Simulation summary

We ran rVV10 on substitutional Cr on the Se site (Cr_Se) (site 2 of 2) in 3R-indium(II) selenide (1/14 substitution) and found that its net spin magnetization integrated over the cell is 4 Bohr magnetons and its largest local spin magnetic moment μ_spin is 3.869 Bohr magnetons.
We ran DFT-r2SCAN on neutral antisite Mo on the Al sublattice (Mo_Al) (next to 6 Al, 2 Cu, 2 Mo and 2 W) in orthorhombic ordered W₀.₅Mo₁.₅CuAl₅ in Cmmm (32-atom host supercell) and found that its average outward displacement of the defect's nearest neighbors is 0.006 Å and its maximum host-atom displacement is 0.138 Å.